First-principles data

[mBJ] SiC (carborundum) in I-4m2, #119, silicon-site indium, under -1.2% of biaxial strain in the (001) plane, 1 in 16 (remark: doubtful: the moment doesn't fit the electron count, so bands are partly filled on this k-mesh): total spin magnetic moment of the cell = 0.879 μB, maximum spin magnetic moment on a single atom = 0.084 μB